Calculated properties

| Compound | Space group | Functional | Result |
|---|---|---|---|
| monoclinic Mg₂TaN₃ | C2/c | HSEsol | cell volume per atom 10.1 Å3/atom |
| tetragonal MnAg₃ (114) | I4/mmm | r²SCAN | surface energy σ 1.03 J m⁻² |
| orthorhombic RaZrS₃ (100) | Pnma | r²SCAN+rVV10 | VBM depth below vacuum 6.02 eV |
| orthorhombic CdSb₂ | Pna2₁ | r²SCAN+rVV10 | bulk modulus 40 GPa |
| tetragonal BaCu₆Au₂Te₃ (110) | P4mm | r²SCAN | work function Φ 4.02 eV |
| Zn2InNS2 | Cmc21 | r²SCAN+rVV10 | bulk modulus 96 GPa |
| rhombohedral LaY₃C₂S₂ | R3̄m | HSE06 | calculated band gap 0.15 eV |
| cubic Al₃Si (111) | Pm3̄m | PBEsol | surface energy σ 0.83 J m⁻² |